Simulation summary

| Formula | Space group | Case | Method | Change in the relaxation volume on pairing [Å³] | Largest displacement of a host atom [Å] | Bader charge of Cl (the lower of its 2 distinct values) [e] | Bader charge of Cl (the higher of its 2 distinct values) [e] | Shortest Cl-Mo distance (the lower of its 2 distinct values) [Å] | Shortest Cl-Mo distance (the higher of its 2 distinct values) [Å] |
|---|---|---|---|---|---|---|---|---|---|
| cubic molybdenum | Im-3m, no. 229 | Cl_Mo–Cl_Mo defect pair, 108-site cell, d = 3.01 Å (sites 3.15 Å apart), no host neighbours in common | DFT (r2SCAN) | 1.6 | 0.08 | -0.80 | -0.78 | 2.47 | 2.48 |